r2SCAN+rVV10 gives roubaultite (Cu2U3O8(CO3)2(OH)2·4H2O) a single-crystal elastic constant C24 of 14.7 GPa, a single-crystal elastic constant C25 of 7.2 GPa, a single-crystal elastic constant C26 of 9.0 GPa, a single-crystal elastic constant C34 of 9.7 GPa, a single-crystal elastic constant C35 of 10.0 GPa and a single-crystal elastic constant C36 of 8.2 GPa.
r2SCAN predicts that Mn4Ta3Ti (P4/mmm) has a single-crystal elastic constant C11 of 443 GPa, a single-crystal elastic constant C12 of 126 GPa, a single-crystal elastic constant C13 of 116 GPa, a single-crystal elastic constant C33 of 435 GPa, a single-crystal elastic constant C44 of 69.0 GPa and a single-crystal elastic constant C66 of 78.1 GPa.